Simulation summary

FeCoPd4Ni10 (C2/m) was studied in EAM (force field), where its polycrystalline shear wave velocity equals 2.068 km/s and its elastic-constant Debye temperature T_D equals 301.2 K.

a (112̄0)-oriented Al₂Sc surface (P6/mmm, hexagonal) (8.9 Å slab) was studied in DFT-r2SCAN, where its electron work function equals 4.22 eV.

Within DFT-PBEsol, a film with its surfaces parallel to the (112̄0) planes of NiSn (roughly 14 Å in thickness, outermost Sn sites occupied by Sb) is found to have a computed band gap E_g of 0.00 eV.

Within PET-OMat-S (machine-learned potential), a Zn_{Ge} center in hexagonal GeMn₃ (substitution level 1/6) is found to have a substitution energy of 0.82 eV.

a (0 0 1)-oriented SSn surface (P4/nmm, tetragonal) (17.2 Å slab) was studied in MVS, where its electron affinity (EA) equals 3.58 eV. When SSn (Pnma) is measured, the electron affinity is 3.65 eV (single crystal, 300 K, XPS and IPES).

A neutral V_{Cs} center in CsFe₂S₃ (C2/m, monoclinic) (24-site supercell) was studied in DFT-HSE06 (remark: doubtful: the run may have ended in a false, metastable or unconverged electronic or spin state), where its computed largest energy gap near the Fermi level equals 2.126 eV, its computed energy separation between the highest filled and lowest empty states equals 0.000 eV and its net spin magnetic moment per cell equals 0.000 Bohr magnetons.

Within DFT-r2SCAN, CoNaO₆WY (P2₁, monoclinic) is found to have a maximum local spin moment of 2.628 Bohr magnetons.

Within PET-OMat-S (machine-learned potential), LaLu₃Ni₄Sn₂ (Amm2, orthorhombic) is found to have a polycrystalline shear wave velocity of 1.974 km/s and an elastic-constant Debye temperature T_D of 243.6 K.

The (11-20) surface of HgZn4STe4 (R3m) (6.4 Å film) was studied in r²SCAN+rVV10, where its VBM depth below vacuum equals 5.52 eV.

The (110) surface of NaCoF3 (Cmcm) (5.7 Å film) was studied in DFT-PBEsol, where its electron work function equals 4.03 eV.

Within DFT-PBEsol, Hf4CoBi2 (I4/mcm) is found to have a heat of formation of -0.36 eV per atom.

A Ca_{Sr} center (14-fold site) in OSi₁₀Sr₁₀ (C2/m, monoclinic) (substitution level 1/20) was studied in HISS+SOC, where its DOS near E_F (about ±0.4 eV) equals 0.219 states/eV per atom.

Within r²SCAN+rVV10, a neutral Seᵢ center in ordered WSe₁.₅Te₀.₅ (Pmm2, orthorhombic) (24-site supercell) is found to have a computed largest energy gap near the Fermi level of 0.734 eV and a computed energy separation between the highest filled and lowest empty states of 0.734 eV.

Fe₃RhSb₈ (P2/m, monoclinic) was studied in DFT-PBEsol, where its DOS near E_F (about ±0.4 eV) equals 0.610 states/eV per atom, its spin polarization ratio near the Fermi energy equals -1.96 % and its maximum local spin moment equals 0.465 Bohr magnetons.

a (1 1 1)-oriented CdO surface (Pm3̄n, cubic) (3.6 Å slab) was studied in MACE-MPA-0+D3(BJ) (machine-learned potential), where its γ_surf equals 0.63 J/m^2. When CdO (Fm-3m) is measured, the mean surface energy is 0.5 J/m² (rough surface enthalpy from heat of dissolution of powder, heat of solution calorimetry).

A neutral Hᵢ center in AuCu₇Sn₈ (P2/m, monoclinic) (vs. pure elements, 32 atoms/cell) was studied in r²SCAN+SOC (remark: doubtful: it includes the strain energy of another functional's geometry), where its formation energy equals 0.86 eV.